RbVBr3 (P63/mmc, No. 194), +1.5% [1-100] uniaxial strain by PBEsol0 => largest spin moment on one atom 2.668 μB [experiment: unstrained RbVBr3 (P63/mmc): ordered moment = 1.53 μB (for V, neutron diffraction)]
CoPt4 (R-3m, No. 166), ferromagnetic alignment by LDA => largest spin moment on one atom 1.971 μB
KErS2 (P63/mmc, No. 194) by HSE06 => largest spin moment on one atom 2.997 μB
MnAs2O6 (P-31m, No. 162), up-up-down magnetic order by AM05+U => largest spin moment on one atom 4.667 μB, energy relative to the parallel start -2.590 meV per Mn atom
ErAgTe2 (P-421m, No. 113), under 4 GPa by HSE06 => largest spin moment on one atom 3.000 μB
Ta2Co3NiSi4 (C222, No. 21) by WC (remark: doubtful: the smearing may have much effect on the result) => largest spin moment on one atom 0.001 μB
InFeGaF6 (C2, No. 5), ↑↑↓↓ spin order by PBEsol => largest spin moment on one atom 3.384 μB, energy relative to the parallel start 0.316 meV per Fe atom
iron(II) pyrophosphate (P21/c, No. 14) by LDA => largest spin moment on one atom 3.501 μB